DFT results

Q: What does DFT-HSE06 give for monoclinic Cu2InF8 (copper indium fluoride) (space group #12)?
A: The theoretical energy gap is 0.00 eV.

Task: estimate the DFT-r2SCAN result for the 99Ru Mössbauer spectrum of orthorhombic Hf8RuTe6 (hafnium ruthenium telluride) (space group #59).
Answer: Ru isomer shift δ (vs. Ru metal) 0.31 mm/s, quadrupole coupling eQV_zz at the Ru site 0.81 mm/s, electric field gradient V_zz at Ru 10.4 ×10²¹ V/m² and EFG asymmetry parameter η at the Ru site 0.11

Q: What does r2SCAN+rVV10 give for tetragonal K2CdGeTe4 (space group #121)?
A: The electric field gradient V_zz at K is 1.54 ×10²¹ V/m², the EFG asymmetry parameter η at the K site is 0.60, the magnitude of C_Q(K) is 2.24 MHz, the maximum potassium nuclear quadrupole resonance (NQR) frequency is 1.19 MHz, the electric field gradient V_zz at Cd is -3.60 ×10²¹ V/m² and the EFG asymmetry parameter η at the Cd site is 0.00.

Task: estimate the DFT-r2SCAN result for monoclinic intermetallic Y3Mg4Cu2 (space group #12).
Answer: 4d orbital population per Y atom (occupied states) 2.5, mean energy of the filled yttrium 4d states measured from the Fermi level -1.46 eV, 3d orbital population per Cu atom (occupied states) 9.7 and mean energy of the filled copper 3d states measured from the Fermi level -3.39 eV

Q: What does r2SCAN+rVV10 give for cubic RaAt2 (space group #225)?
A: The avg. Bader charge (Ra) is 1.52 e and the avg. Bader charge (At) is -0.76 e.

Task: estimate the DFT-r2SCAN result for monoclinic W2As3 (tungsten arsenide) (space group #12).
Answer: volume-normalised absorption cross-section of a small spherical particle in water over 400–700 nm 9.7 μm²/μm³ and volume-normalised absorption cross-section of a small spherical particle in water over 700–1350 nm 4.8 μm²/μm³

Q: What does DFT-r2SCAN give for trigonal TiV3Al2C2 (titanium vanadium aluminum carbide) (space group #156)?
A: The D(E_F) is 0.52 per eV per atom.

Q: What does r2SCAN shifted to the HSE06 gap give for monoclinic SnB12H12 (space group #15)?
A: The refractive index n (λ → ∞) is 1.98, the high-frequency dielectric constant is 3.93, the refractive index at 589 nm is 2.04, the long-wavelength refractive-index anisotropy is 0.067, the birefringence at a wavelength of 589 nm is 0.074 and the Abbe value is 22.

Q: What does r2SCAN+U give for RbFeF3 (space group Cmmm)?
A: The V/N is 14.5 Å^3/atom.

Q: What does DFT-r2SCAN give for orthorhombic intermetallic Sr2Ga2Sn3 (space group #63)?
A: The enthalpy of formation is -0.44 eV per atom.

Task: estimate the r2SCAN+rVV10 result for LaMgInBi3 (space group P21/m).
Answer: real part ε_1 of the complex permittivity for 633 nm light 10 and imaginary part of the dielectric function at 633 nm 24

Q: What does DFT-r2SCAN give for cubic intermetallic WCr2Al (space group #225)?
A: The enthalpy of formation is -0.06 eV per atom.

Task: estimate the r2SCAN+rVV10 result for cubic Fr2AgAsBr6 (space group #225).
Answer: V/N 32.5 Å^3/atom

Task: estimate the r2SCAN+rVV10 result for monoclinic CoC6O2N6H8 (space group #12).
Answer: μ_0M 0.15 T

Q: What does DFT-r2SCAN give for tetragonal intermetallic Ce5Tl3 (space group #140)?
A: The enthalpy of formation is -0.36 eV per atom.

Q: What does DFT-r2SCAN give for triclinic intermetallic ZrPd7Au4 (space group #2)?
A: The enthalpy of formation is -0.36 eV per atom.